First-principles data

K₄RhPdC₄ in #164 by r2SCAN+rVV10 → largest local moment 0.51 Bohr magnetons, spontaneous magnetization 0.05 T, magnitude of the spin polarisation P at the Fermi energy 100 %, lowest energy among non-FM spin configurations, referenced to FM 6.5 meV per magnetic atom
Li₅VOF₅ in #123 by hybrid DFT (HSE06) → largest local moment 2.16 Bohr magnetons, spontaneous magnetization 0.00 T, lowest energy among non-FM spin configurations, referenced to FM -223 meV per magnetic atom
HfFeRu2 in Fm-3m by DFT (r2SCAN) → largest local moment 3.40 Bohr magnetons, spontaneous magnetization 0.83 T, magnitude of the spin polarisation P at the Fermi energy 57 %, lowest energy among non-FM spin configurations, referenced to FM 11 meV per magnetic atom
Pt₂O₃F₂ in #12 by DFT (r2SCAN) (remark: the magnetic order is undecided) → largest local moment 0.27 Bohr magnetons, spontaneous magnetization 0.05 T, magnitude of the spin polarisation P at the Fermi energy 5 %, lowest energy among non-FM spin configurations, referenced to FM 2.9 meV per magnetic atom
Cr3Zn2C in P4132 by DFT (r2SCAN) → largest local moment 2.46 Bohr magnetons, spontaneous magnetization 0.38 T, magnitude of the spin polarisation P at the Fermi energy 26 %, lowest energy among non-FM spin configurations, referenced to FM -288 meV per magnetic atom
CeRu₃Si₂ in #191 by DFT (r2SCAN) (remark: the magnetic order is undecided) → largest local moment 0.69 Bohr magnetons, spontaneous magnetization 0.06 T, magnitude of the spin polarisation P at the Fermi energy 31 %, lowest energy among non-FM spin configurations, referenced to FM 3 meV per magnetic atom
W₂Mn₂Al₁₁ in #2 by DFT (r2SCAN) → largest local moment 1.45 Bohr magnetons, spontaneous magnetization 0.00 T, magnitude of the spin polarisation P at the Fermi energy 0.0 %, lowest energy among non-FM spin configurations, referenced to FM -34 meV per magnetic atom
MnFeO₄ in #65 by DFT (r2SCAN) (remark: the magnetic order is undecided) → largest local moment 2.46 Bohr magnetons, spontaneous magnetization 0.22 T, magnitude of the spin polarisation P at the Fermi energy 93 %, lowest energy among non-FM spin configurations, referenced to FM -144 meV per magnetic atom